Calculated properties

| Compound | Space group | Case | Functional | Remark | Substitution energy [eV] |
|---|---|---|---|---|---|
| ordered Cd0.5Zn0.5I2 | P-4m2 | Br-for-I substitution (Br_I) (next to 2 Cd), 1 in 16 | LDA | doubtful: it includes the strain energy of another functional's geometry | -0.3 |
| O5PW | C2/c | Se-for-O substitution (Se_O) (site 3 of 3), 1 in 20 | r²SCAN | - | 4.0 |
| α-PbO2-type titanium dioxide | - | P-for-Ti substitution (P_Ti), 1 in 16 | HSE | doubtful: it includes the strain energy of another functional's geometry | 5.7 |
| Ga2MnNiRh4 | P4/mmm | Fe-for-Ni substitution (Fe_Ni), 1 in 4 | r²SCAN | - | -0.8 |